Calculated properties

Formula; Symmetry; Method; Volume [Å³/atom]
Al1 C1 Nb1; P4/nmm, tetragonal; PET-OMAD-S (machine-learned potential); 12.9
As1 Rh1 Se1; P2_13, cubic; DFT-HSE06; 17.4